Q: What does PBEsol+D3 give for rhombohedral KO$_{3}$Br in R3m (-3% biaxial strain in the (0001) plane) (remark: doubtful: it relaxed to a cell whose proportions differ from the given one's by over 8%)?
A: The electron band mass is 0.51 m0.

Q: What does GGA-PBEsol give for YScInN3 in C2/m (at 16 GPa)?
A: The electron band mass is 0.38 m0.

Task: estimate the GGA-PBEsol result for Pb6S5Se in P-6m2.
Answer: electron band mass 0.27 m0

Q: What does GGA-PBE give for monoclinic NbTaY$_{2}$O$_{8}$ in C2 (+2.4% biaxial strain in the (010) plane, other dimensions held) (remark: doubtful)?
A: The electron band mass is 3.18 m0.